rhombohedral Zr3AsS4 (0001) (space group R-3m) by DFT-r2SCAN => surface energy 0.04 J/m²
Ga7BN8 (space group Cm) by DFT-HSE06 => calculated band gap 3.41 eV